{"formula": "amorphous SiO2 with a surface OH concentration of 4.1 per nm²", "case": "reaction O-SiH3* + H2O → O-SiH2(OH)* + H2 (co-reactant's ligand exchange; following O-H* + SiH3(NiPr2) → O-SiH3* + HNiPr2; the grafted Si is bonded to one O of the surface), 1.45 nm² cell", "xc": "ωB97M-V//r2SCAN+rVV10", "remark": "not checked against measurements; one patch of a glass that a learned potential made", "E_ads of the unreacted molecule (negative = bound) [eV]": -0.61, "E(separated products) − E(separated reactants) [eV]": -1.22, "energy of the adsorbed products relative to the separated reactants, before desorption [eV]": -1.26, "desorption energy of the gaseous product [eV]": 0.04}